Ce₂FeO₅ in Pnma | r2SCAN+U | Fe-site V_zz -5.08 ×10²¹ V/m² | iron electric field gradient (EFG) asymmetry parameter 0.04
Cs₂NaCaF₆ in Fm-3m | r2SCAN meta-GGA | imaginary dielectric function ε_2 (interband only) at 0.5 eV 2.9 | imaginary dielectric function ε_2 (interband only) at 0.75 eV 0.50 | imaginary dielectric function ε_2 (interband only) at 1 eV 0.42 | imaginary dielectric function ε_2 (interband only) at 1.25 eV 0.03 | imaginary dielectric function ε_2 (interband only) at 1.5 eV 0.01 | imaginary dielectric function ε_2 (interband only) at 2 eV 0.00